crystal & space group & system & method & remark & thermal conductivity (lattice part, 200 K) [W/m·K] & thermal conductivity (lattice part, 400 K) [W/m·K] & thermal conductivity (lattice part, 600 K) [W/m·K] \\
\hline
zinc indium gallium oxide ZnInGaO$_{4}$ & R3m, #160 & substitutional Ir on the Zn site, ordered model, charge +3, no free-carrier scattering, 1e20 defects/cm³, averaged over directions & PBEsol (partly with r²SCAN force constants) + T-matrix and Boltzmann transport & the same calculation in r2SCAN missed its lab check on dopants that give free carriers; the defect's scattering is probably a little low; the real, disordered material conducts heat much less well & 23.5 & 11.7 & 8.00 \\
Si & - & Rh at a substitutional site, neutral, 1 unpaired electron, 1e20 defects/cm³ & HSE06 (partly with r²SCAN force constants) + T-matrix and Boltzmann transport & the same calculation in r2SCAN missed its lab check; leaves out scattering by the defect's spin or reorientation; rough, as its electronic state depends on the k-points & 50.6 & 36.4 & 28.5 \\
zinc oxide ZnO & - & Mg interstitial defect, charge +2, no free-carrier scattering, 1e20 defects/cm³, averaged over directions & HSE06 (partly with r²SCAN force constants) + T-matrix and Boltzmann transport & the same calculation in r2SCAN missed its lab check on dopants that give free carriers; the defect's scattering is probably a little low; rough, as an atom is too loosely held to be harmonic & 39.9 & 23.1 & 15.9 \\
cubic BAs & F-43m & interstitial Ti, charge +1, 3 unpaired electrons, no free-carrier scattering, 1e20 defects/cm³ & PBEsol (partly with r²SCAN force constants) + T-matrix and Boltzmann transport & the same calculation in r2SCAN missed its lab check on dopants that give free carriers; leaves out scattering by the defect's spin or reorientation & 196 & 105 & 80.0 \\
α-BeO & - & B interstitial defect, charge +3, no free-carrier scattering, 1e20 defects/cm³, averaged over directions & PBEsol (partly with r²SCAN force constants) + T-matrix and Boltzmann transport & the same calculation in r2SCAN missed its lab check on dopants that give free carriers; the defect's scattering is probably a little low & 250 & 123 & 88.5 \\
gallium phosphide GaP & - & As interstitial defect, charge -1, no free-carrier scattering, 1e20 defects/cm³ & HSE06 (partly with r²SCAN force constants) + T-matrix and Boltzmann transport & the same calculation in r2SCAN missed its lab check on dopants that give free carriers; the defect's scattering is probably a little low; from a small supercell, whose images affect the defect strongly & 34.0 & 20.4 & 15.2 \\
gallium nitride GaN & - & Na interstitial defect, charge +1, no free-carrier scattering, 1e20 defects/cm³, averaged over directions & PBEsol (partly with r²SCAN force constants) + T-matrix and Boltzmann transport & the same calculation in r2SCAN missed its lab check on dopants that give free carriers; the defect's scattering is probably a little low & 219 & 99.3 & 66.5 \\